Calculations on a bilayer of PtSSe (S-Pt-Se from the bottom) on PtSSe (Se-Pt-S from the bottom) in AcB BaC stacking (sites lettered from the bottom, anions in capitals) with DFT (LDA) (remark: not checked against measurements) yield an energy of this stacking minus that of AcB CbA stacking of 74.59 meV per unit cell and a spacing of the atomic planes bounding the van der Waals gap of 3.532 Å.